Simulation summary

compound  space group  case  method  result
cubic Pt2CuAl  No. 225  -  DFT (PBEsol)  mean density of states in a window of roughly ±0.2 eV centred on EF 0.467 states/eV per atom; average electron speed at the Fermi level 6.173 10⁵ m/s; ħω_p (directional average) 6.793 eV; (ρλ)_avg over directions 8.314 10⁻¹⁶ Ω m²; structural energy difference relative to the I4/mmm form 56.10 meV/atom
tetragonal KAu2P2  No. 139  at the lattice parameters of KRh2P2  rVV10  mean density of states in a window of roughly ±0.2 eV centred on EF 0.601 states/eV per atom
Heusler TiPd2Sn  -  -  DFT (PBEsol)  mean density of states in a window of roughly ±0.2 eV centred on EF 0.611 states/eV per atom; average electron speed at the Fermi level 3.430 10⁵ m/s
tetragonal YPt2Zn  No. 139  -  DFT (PBEsol)  mean density of states in a window of roughly ±0.2 eV centred on EF 0.335 states/eV per atom; average electron speed at the Fermi level 6.894 10⁵ m/s; Voigt–Reuss–Hill shear modulus 40.47 GPa; E_Hill 111.4 GPa; elastic stiffness coefficient c11 168.4 GPa; elastic stiffness coefficient c12 138.8 GPa
tetragonal LaPtAsF  No. 129  -  hybrid DFT (HSE06)  mean density of states in a window of roughly ±0.2 eV centred on EF 0.535 states/eV per atom
rhombohedral AgTlSe2  No. 166  -  DFT (PBEsol)  mean density of states in a window of roughly ±0.2 eV centred on EF 0.639 states/eV per atom; average electron speed at the Fermi level 5.582 10⁵ m/s; Voigt–Reuss–Hill shear modulus 21.74 GPa; E_Hill 58.83 GPa; elastic stiffness coefficient c11 94.20 GPa; elastic stiffness coefficient c12 53.31 GPa
rhombohedral PdAl4Si  No. 166  -  revTPSS  mean density of states in a window of roughly ±0.2 eV centred on EF 0.314 states/eV per atom
L12 titanium trialuminide  No. 221  (001)-plane biaxial strain: +1%  HSE03  mean density of states in a window of roughly ±0.2 eV centred on EF 0.527 states/eV per atom; average electron speed at the Fermi level 5.543 10⁵ m/s; strain-induced change in total energy 1.893 meV/atom; mean in-plane stress (negative in compression) 2.099 GPa